2×1-reconstructed Si(100) slab with both atoms of every dimer singly H-terminated, C atom (in C4H10AlO; bonded to 3 H and Al) of the adsorbed product of the step Si-H* + AlMe2(OiPr) → Si-AlMe(OiPr)* + CH4, adsorption density 0.85 nm⁻² / r²SCAN ΔSCF on r²SCAN+rVV10 geometries (remark: its lab check passed, but had no case like this; the product may have lower forms) / C 1s core-electron binding energy (CEBE) from the adsorbate-free substrate's vacuum level on a scale anchored to one measured line 288.37 eV
elementary step HCN* → CN* + H* on the Si-terminated (011) surface of MnP-type RhSi (axes b < a < c) / optB88-vdW//rev-vdW-DF2 (remark: the same calculation in rev-vdW-DF2 missed its lab check) / reaction barrier measured from the adsorbed reactant 0.99 eV / transition-state energy referenced to the vapour-phase reactant -0.01 eV
gaseous InCl2(OtBu)⁻, doublet, anion of: (tert-butoxo)dichloroindium / ωB97X-D3(BJ) / ZPE 3.460 eV
C at the Σ27 (115)[1-10] symmetric tilt grain boundary in fcc Cu, GB solute coverage = 1.0 atoms nm⁻² / RPBE (remark: the same calculation in r2SCAN missed its lab check; may depend on the cell's size) / ΔE_seg of the lowest-energy segregation site vs. the most stable bulk Cu site (negative = favourable) -0.39 eV
isolated system of one neutral cesium atom and one neutral platinum atom, positive sign corresponds to δ+ on Pt, lowest electronic state obtained / scalar-relativistic r²SCAN / electric dipole moment μ(r = 0.4 Å) -3.02 D / electric dipole moment μ(r = 0.45 Å) -3.92 D / electric dipole moment μ(r = 0.5 Å) -1.42 D / electric dipole moment μ(r = 0.6 Å) -3.60 D / electric dipole moment μ(r = 0.7 Å) -2.71 D / electric dipole moment μ(r = 0.8 Å) -0.52 D
amorphous SiO2 film surface with an areal OH density of 4.1/nm², bis(cyclopentadienyl)dimethylhafnium adsorbed on a full inhibitor layer of bis(dimethylamino)dimethylsilane (bound by SiMe2(NMe2)2 + H* → SiC4H12N* + C2H7N; 2.1 per nm²), 1.45 nm² surface unit cell, gas-phase pressure of 10 Pa / transition-state theory on ωB97M-V//r²SCAN+rVV10 (remark: not checked against measurements; one patch of a glass that a learned potential made; the slab has a lower form; with estimated vibrations) / log10 of the equilibrium site occupancy (fraction of sites) by the intact molecule at 250 °C, neglecting reactions -5.5
unpassivated, adsorbate-free p(2x2) Si0.5Ge0.5(100) with buckled surface dimers, PH3 adsorbed, cell footprint 1.22 nm² / optB88-vdW//r²SCAN+rVV10 (remark: not checked against measurements; one random arrangement of the alloy) / energy change on adsorption of the intact molecule (negative if bound) -1.07 eV
the gas-phase dissociative electron attachment e⁻ + GeH2I2 → GeHI2 + H⁻ / B2GP-PLYP-D3(BJ)//ωB97X-D3(BJ) (remark: not checked against measurements) / thermochemical threshold at 0 K 2.63 eV
zinc-blende InP, potassium in an interstitial position, under the most favourable growth conditions for the dopant, Δμ_K = -0.86 eV relative to the elemental phase / r²SCAN+rVV10 with HSE06 band edges + a hydrogenic model with r²SCAN's band mass (remark: a lower state may be missing; not checked against measurements) / formation energy at the VBM for charge state 0 2.93 eV
a bilayer of GaSe-type In2SSe (Se-In-In-S from the bottom) on InSe in AbbA AccA stacking, sites lettered from the bottom, anions in capitals, strained to a common lattice / HSE06-D3(BJ) on r²SCAN+rVV10 geometries (remark: not checked against measurements; sensitive to the layer spacing, which this method didn't relax) / energy relative to AbbA BaaB stacking 125.16 meV per unit cell
the gas-phase dissociation CHF2Br⁻ (in loosely held pieces) → CHF2 + Br⁻ / ωB97M-V//ωB97X-D3(BJ) (remark: not checked against measurements) / dissociation energy at 0 K 0.49 eV
diffusion of subsurface H toward the Si-terminated IrSi(011) surface, axes b < a < c, 1.3 H atoms/nm², from its most stable site up to 2.15 Å deep to that on the surface / r²SCAN+rVV10 on rescaled rev-vdW-DF2 geometries (remark: not checked against measurements) / ZPE-uncorrected overall barrier 0.31 eV
WAl12 (space group Im-3, No. 204), relaxed using the r2SCAN functional / r²SCAN + spin-orbit coupling / G/A (ballistic) across (001) 0.315 ×10¹⁵ S/m² / G/A (ballistic) across (110) 0.328 ×10¹⁵ S/m² / G/A (ballistic) across (111) 0.322 ×10¹⁵ S/m²
YRu2P2 (space group I4/mmm, No. 139), relaxed using the r2SCAN functional / r²SCAN + spin-orbit coupling / G/A (ballistic) across (001) 0.567 ×10¹⁵ S/m² / G/A (ballistic) across (100) 0.409 ×10¹⁵ S/m² / G/A (ballistic) across (110) 0.390 ×10¹⁵ S/m² / G/A (ballistic) across (101) 0.443 ×10¹⁵ S/m² / G/A (ballistic) across (111) 0.419 ×10¹⁵ S/m²
the reaction 15/16 Mo3Si(s) + SiH3Cl(g) → 9/16 Mo5Si3(s) + 1/4 SiCl4(g) + 3/2 H2(g) / optB88-vdW//rev-vdW-DF2 (remark: not checked against measurements) / electronic energy change of the reaction, ΔE -0.60 eV / reaction free energy at 200 °C with each gas at 1 bar -0.94 eV / reaction free energy at 300 °C with each gas at 1 bar -1.00 eV / reaction free energy at 400 °C with each gas at 1 bar -1.06 eV
aqueous [Ni(C2H3N)(H2O)5]²⁺ ion, octahedral, triplet, ligand bound by 1 N; ligand, in any protonation state: acetonitrile / ωB97M-V/SMD//B3LYP-D4 with 12 explicit outer waters / total IAO charge on the outer water molecules 0.59 e